Calculated properties

With PBEsol+D3(BJ), we obtain for AgZn5 (No. 216) a density of states within about 0.2 eV of the Fermi level of 0.303 states/eV per atom. With GGA-PBEsol, we obtain for Cu4Al (No. 198) ((001) in-plane biaxial strain of +3%) (remark: doubtful) an extinction coefficient at 589 nm of 4.157.